r2SCAN run on ordered Ba0.5Sr0.5GaH5 (space group Imm2) finished: directionally averaged hole effective mass (harmonic mean) = 0.714 m₀
r2SCAN run on Eu3ScPt4 intermetallic (space group P4/mmm) finished: stiffness matrix element C13 = 67.29 GPa, stiffness matrix element C33 = 144.5 GPa, stiffness matrix element C44 = 30.02 GPa, maximum spin magnetic moment on a single atom = 6.803 μB, Voigt-Reuss-Hill Poisson ratio ν_VRH = 0.342, polycrystalline longitudinal sound velocity = 3.273 km s⁻¹
LDA run on PtNi4Al5 (space group P4/m) finished: calculated energy gap = 0.00 eV
mTASK run on hexagonal graphite (carbon), +0.75% uniaxial strain along [1-100] finished: reflectivity R(λ = 589 nm) = 25.66 %, optical constant n at 589 nm = 2.359, Im(ñ) at 589 nm = 1.187, optical constant n at 193 nm = 0.792, Im(ñ) at 193 nm = 1.003; vs lab value: unstrained C (graphite, P63/mmc): refractive index 2.5 (at 589 nm)
HSE06 run on LiLuNiPb intermetallic (space group F-43m) finished: CBM effective mass = 0.46 m₀
r2SCAN run on potassium barium iridium oxide K2BaIrO4 (space group I-4m2), +1% biaxial strain in the (001) plane finished: magnetization M = 0.00 μ_B/atom
SOGGA11 run on Sr2Cu6Sn intermetallic (space group C2/m) finished: volume per atom = 20.4 Å³/atom
PBEsol run on Pd5SnP (space group P4/mmm) finished: calculated energy gap = 0.00 eV
MACE-MPA-0 (machine-learned potential) run on cesium niobium chloride CsNbCl3 (space group P63/mmc) (remark: doubtful: it relaxed to a cell whose proportions differ from the given one's by over 8%) finished: volume per atom = 28.7 Å³/atom
PBEsol run on FePt6Ag intermetallic (space group P4/mmm) finished: near-E_F spin polarization = -12.32 %, maximum spin magnetic moment on a single atom = 3.166 μB, μ_orb of the most magnetic element = 0.048 μB
PBEsol+DMFT run on zinc ferrite (ZnFe2O4) (space group I41/amd) finished: largest lasting magnetic moment of any d shell in the paramagnetic regime = 4.707 μB, largest instantaneous d-shell moment m_inst = 4.734 μB
PBEsol run on TaNb2Co8Al intermetallic (space group R3m), spins ferromagnetic finished: mean density of states in a window of roughly ±0.4 eV centred on E_F = 1.332 states/eV per atom, near-E_F spin polarization = -0.63 %, maximum spin magnetic moment on a single atom = 0.020 μB
B3PW91 run on hafnium tin selenide Hf2SnSe6 (space group C2/m), +5.4% shear strain between [010] and [100] finished: calculated minimum vertical band gap = 1.683 eV
PET-OMat-S (machine-learned potential) run on Ge2Ru6Si (space group P-62m) finished: volume per atom = 13.8 Å³/atom
r2SCAN run on AsIn2Mg4N8P (space group Pm) (remark: doubtful) finished: directionally averaged hole effective mass (harmonic mean) = 1.592 m₀
HISS run on TaWMo4CuIr (space group Pmm2) (remark: doubtful: the average over energy may be far from the value at the Fermi level itself, and can even change the other way) finished: mean density of states in a window of roughly ±0.2 eV centred on E_F = 0.632 states/eV per atom